Calculated properties

1. monoclinic HfO2(010) between TiN(001) electrodes, Ti atom (bonded to 6 N at 2.07 to 2.17 Å; bonded to the added N; in the electrode's outer plane) at interstitial N (2.1 Å into the monoclinic HfO2(010) from the electrode's outer plane) in a stack: LAK ΔSCF on r²SCAN geometries (remark: atoms' shifts narrowly missed their lab check; one small model of the interface; the stack has a lower, rebuilt form; includes a wider rearrangement of the stack; atoms move off their sites) defect-induced shift in the Ti 2p binding energy of the same atom 0.33 eV
2. non-crystalline In–Ga–Zn oxide with [In]:[Ga]:[Zn] = 2:1:2, 28 In atoms, defect-free, quenched sample 3: r²SCAN with semicore states (remark: such values missed their lab check, which had only other elements; a learned potential made the glass) average magnitude of the ¹¹⁵In quadrupole coupling constant C_Q over all In atoms 211 MHz, mean abs(C_Q) of ¹¹⁵In (13 sites, In–O CN = 5) 229 MHz, mean abs(C_Q) of ¹¹⁵In (15 sites, In–O CN = 6) 196 MHz
3. monoclinic ZrO2 [P2_1/c, monoclinic], substitutional silicon on the zirconium site, net spin 0 μB at charge 0 and 1 μB at charge -1, in a metastable form at charge -1: DD-r²SCAN (remark: such values missed their lab check) vertical electron photoionization energy of the defect in charge state -1 1.37 eV
4. HF on the (101) surface of α-cristobalite SiO2 carrying 4.9 OCH3 groups per nm², coverage 0.61 per nm², intact: RPA@PBEsol//r²SCAN+rVV10 (remark: not checked against measurements) adsorption energy E_ads (negative = exothermic) -0.43 eV
5. otherwise clean silicon (001)-(2×1) surface, reaction H* + Cl* → HCl(g) (recombinative desorption) at the two atoms of one dimer (Si-H and Ge-Cl), 2.36 nm² cell: rev-vdW-DF2//r²SCAN+rVV10 (remark: r2SCAN+rVV10 missed its lab check on barriers; no saddle was found) barrier height 2.02 eV
6. one W atom on free-standing monolayer 1H-WS2 with two neighbouring empty S columns: HSE06+rVV10 on r²SCAN+rVV10 geometries (remark: the same calculation in r2SCAN+rVV10 missed its lab check) Eb at the lowest-energy site, relative to the free atom (positive = bound) 5.89 eV, ETS − E_free atom for penetration through the sheet -3.85 eV, energy at the global minimum site vs. adatom on the pristine sheet -4.54 eV, relative energy of the pass-through transition state (zero: adatom on pristine sheet) -2.49 eV
7. amorphous AlF3, reaction Al* + 3 F* + CH4(g) → Al vacancy + AlF2(CH3)(g) + HF(g) at a top Al atom (originally bonded to 5 F), 1.39 nm² cell: r²SCAN+rVV10 (remark: this method missed its lab check on which materials etch; one site of one small amorphous model) overall reaction energy, normalised to the number of atoms removed 6.16 eV
8. orthorhombic Pca2₁ HfO2, (101) film at +3% biaxial strain: DFT (PBEsol) (remark: not checked against measurements) average low-frequency dielectric constant at constant strain 27.3, film k value (static, out-of-plane, fixed strain) 23.3, average high-frequency dielectric constant ε∞ 5.12, clamped static relative permittivity along a (long axis) 21.3, ε22(0), electronic plus ionic, at fixed strain 31.5, εc at fixed strain (static, polar axis) 29.1
9. one adsorbed Rh atom at a B-type step (triangular microfacet) of Rh(111) with an alternating Rh–Co step edge: transition-state theory on RPBE with PBEsol's prefactor (remark: the same calculation in r2SCAN+rVV10 missed its lab check on barriers; the added element's arrangement is assumed) hopping rate per path along the step edge, at its foot, at 25 °C 680 s⁻¹, hopping rate per path along the step edge, at its foot, at 100 °C 50000 s⁻¹, hopping rate per path along the step edge, at its foot, at 250 °C 6.7e+06 s⁻¹, hopping rate per path along the step edge, at its foot, at 400 °C 1e+08 s⁻¹
10. the second intermediate in the aqueous cleavage of the Si-N bond of SiF3-NH2 (a cluster model of silicon nitride) by HF, 3 further explicit waters, etchant at 1 mol/L, associative path; at this point: adduct: B3LYP-D4/C-PCM length of the Si–N bond to the leaving group 1.898 Å
11. WCl5/Mo(110), clean surface, coverage 0.89 per nm², intact: r²SCAN+rVV10 (remark: this method missed its lab check; at best metastable, as a reacted form is lower in r2SCAN+rVV10) adsorption energy E_ads (negative = exothermic) -6.05 eV
12. 4-atom copper nucleus on the surface of monolayer MoS2, lowest heaped or upright form: r²SCAN+rVV10 shortest Cu-Cu distance in the cluster 2.25 Å, shortest distance to a surface S atom 2.12 Å, overall charge state of the cluster from Bader charge analysis 0.53 e, net spin magnetization of the cluster by Hirshfeld partitioning 0.0 Bohr magnetons, adhesion energy relative to the free cluster frozen in its supported geometry (positive = bound) 2.94 eV
13. gaseous PtOBr⁺, triplet, cation of: bromooxoplatinum: PBE0-D3(BJ)//ωB97X-D3(BJ) (remark: the singlet is spin-contaminated, so the true gap may differ much) E(singlet) − E(triplet) 0.43 eV
14. the reaction CH3C* → CH3* + C* on Si-terminated C49-TiSi2(021) (axes a < c < b): RPBE//rev-vdW-DF2 (remark: not checked against measurements) reaction energy at infinite separation of the adsorbed species -0.23 eV
15. gas-phase silylation TS for SiCl4 + SiH2Cl2 → SiHCl2SiCl3 + HCl, singlet path: ωB97X-D3(BJ) magnitude of the imaginary wavenumber 1061 cm^-1, additional inter-reactant Si–H bond distance 1.69 Å, Si-H Mayer bond order (extra bond between the reactants) 0.30, Σq_Hirshfeld (atoms of reactant 1) -0.13 e
16. reaction Cu(Cp)* → Cu* + (Cp)* on Al-terminated θ-CuAl2(001): optB88-vdW//rev-vdW-DF2 (remark: this method puts whole depositions too far uphill; the surface itself rearranges) reaction energy at infinite separation of the adsorbed species 0.04 eV
17. gaseous AlMe2(SMe), name: (methanethiolato)dimethylaluminium: ωB97M-V//ωB97X-D3(BJ) (remark: not checked against measurements) first vertical ionization energy 9.02 eV, IE_ad 8.56 eV, electron affinity E(optimized neutral) − E(optimized anion) 0.03 eV, anion vertical electron detachment energy (VEDE) 0.89 eV
18. splitting of a free RuI2 molecule into neutral RuI and I fragments: B2GP-PLYP-D3(BJ)//ωB97X-D3(BJ) (remark: not checked against measurements; includes a large, rough spin-orbit shift) D_0 2.72 eV
19. the gas-phase reaction Mn(Me-amd)2 + H2O → Mn(OH)(Me-amd) + HMe-amd, Me-amd: N,N'-dimethylacetamidinato: r²SCAN-D4//PBE0-D3(BJ) (remark: not checked against measurements) reaction enthalpy at 298 K 38.1 kJ mol⁻¹
20. gas-phase reaction GeH3(NHtBu) → GeH2 + tBuNH2: transition-state theory on ωB97M-V//PBE0-D3(BJ) (remark: not checked against measurements) log10[k∞(200 °C)/s⁻¹] -12.0, log10[k∞(300 °C)/s⁻¹] -7.5, log10[k∞(400 °C)/s⁻¹] -4.4
21. gaseous Ir(NO), name: nitrosyliridium: ωB97M-V//ωB97X-D3(BJ) ΔE_relax (cation, neutral geometry → cation geometry) -0.17 eV, E(anion//anion) − E(anion//neutral) -0.09 eV
22. amorphous TiO2 surface with an OH density of 4.1 nm⁻², reaction C4H10O3P* + H2 → BuPO3H2 + H* at a full inhibitor layer of butylphosphonic acid (bound by BuPO3H2 + OH* → PC4H10O3* + H2O; 3.4 per nm²), 1.46 nm² cell, gas at 10 Pa: transition-state theory on HSE06-D3(BJ)//r²SCAN+rVV10 (remark: r2SCAN+rVV10 missed its lab check on layers' densities and losses; one patch of a glass that a learned potential made) activation energy from the local Arrhenius slope for gaseous product desorption at 250 °C 1.48 eV, log10 k_des (k_des in s⁻¹) for the gaseous product at 250 °C 6.4
23. hexagonal La2O3, gold interstitial: r²SCAN with HSE06 band edges (remark: a further charge may be stable; a lower state may be missing) most positive stable charge state 3 e, lower end of the stable charge-state range -1 e
24. the aqueous equilibrium [IrCl3(H2O)3] + Cl⁻ ⇌ [IrCl4(H2O)2]⁻ + H2O: r²SCAN-D4/SMD//B3LYP-D4 with no outer waters (remark: the same calculation in ωB97M-V/SMD missed its lab check; the method's mean absolute error on like measurements is 8.8 log units) log K for binding at 25 °C 8.9
25. F on O's site in amorphous In-Zn oxide (In:Zn = 1:2), at an O site originally bonded to Zn at 1.86 Å, Zn at 1.90 Å, Zn at 1.90 Å, Fermi level at the conduction band minimum, against ½F2 and ½O2: HISS (remark: a learned potential made the glass; not checked against measurements; one site in one model) E^f (q = +1) -1.09 eV, E^f (q = -1) 0.76 eV
26. Y3Cu4Ge4 [Immm], r2SCAN structure, axes a < b < c: LAK + Boltzmann transport with a constant relaxation time (remark: the same calculation in r2SCAN missed its lab check on Hall coefficients for a constant mean free path; so anisotropic that a polycrystal's value can lie far from the mean) low-field ordinary Hall constant at 295 K for a field applied along the a direction (positive if hole-like) 5.00 ×10⁻¹⁰ m³/C, ordinary Hall coefficient R0 at 295 K in a weak field parallel to b (negative for electron-like carriers) 1.23 ×10⁻¹⁰ m³/C, low-field ordinary Hall coeff. (295 K, B ∥ c, n-type negative) 9.41 ×10⁻¹⁰ m³/C, ordinary Hall effect (OHE) coefficient averaged over orientations at 295 K (weak field, negative for electrons) 5.21 ×10⁻¹⁰ m³/C
27. CH3(ads) → CH2(ads) + H(ads) on NiSi(111) with mixed Ni/Si termination: r²SCAN+rVV10//rev-vdW-DF2 (remark: the same calculation in rev-vdW-DF2 missed its lab check) activation energy from the adsorbed reactant 1.51 eV
28. amorphous In-Ga-Zn oxide (In:Ga:Zn = 1:1:4), Zn atom (bonded to 4 O; 3.33 Å from the defect) at an O vacancy (charge 0; the missing O was bonded to 1 In, 1 Ga and 1 Zn; nearest metals In at 1.1 Å, Zn at 1.8 Å, Ga at 2.9 Å, Zn at 3.1 Å and Zn at 3.3 Å): LAK on r²SCAN geometries (remark: such values missed their lab check; a learned potential made the glass) ⁶⁷Zn C_Q -14.4 MHz
29. Ag1 Ca1 [Cmcm, orthorhombic]: HSE06 hybrid DFT (remark: not checked against measurements) a-axis ρ₀λ figure of merit in the constant-mean-free-path approximation 18.0 ×10⁻¹⁶ Ω m², ρ₀λ product along b (constant mean free path approximation) 15.1 ×10⁻¹⁶ Ω m², resistivity–mean free path product for transport along c, constant-λ approximation 10.2 ×10⁻¹⁶ Ω m², ρλ averaged over directions at constant λ 13.6 ×10⁻¹⁶ Ω m²
30. non-crystalline In–Ga–Zn oxide with [In]:[Ga]:[Zn] = 3:1:2, Ga atom (neighbours O at 1.83, 1.85 and 1.86 Å; H at 1.60 Å; nearest metal Ga at 3.10 Å; 1.6 Å from the defect) at an O vacancy holding one H (charge +1; as H on metal; the missing O was bonded to 2 In and 1 Ga; nearest metals Ga at 1.8 Å, In at 2.2 Å, In at 2.4 Å, Ga at 3.4 Å and Zn at 3.5 Å): r²SCAN ΔSCF (remark: not checked against measurements; a learned potential made the glass; without the cell's charged background, about 0.2 eV higher per unit of positive charge) Ga 2p core-level binding energy shift relative to the Ga average in the defect-free film 0.47 eV
31. gas-phase reaction InF3(NH2Me) → InF3 + MeNH2: PBE0-D3(BJ) (remark: this method missed its lab check) bond dissociation enthalpy at 298 K 148.6 kJ mol⁻¹, molar reaction entropy Δ_rS_m at 298 K and 1 bar 138 J/(mol K)
32. Ni3Sn-type La3Al, r2SCAN structure: LAK a-axis ρ₀λ figure of merit in the constant-mean-free-path approximation 13.1 ×10⁻¹⁶ Ω m², resistivity–mean free path product for transport along c, constant-λ approximation 21.2 ×10⁻¹⁶ Ω m², ρ·λ (constant-MFP model, with ρ taken as 3/Tr σ) 15.0 ×10⁻¹⁶ Ω m²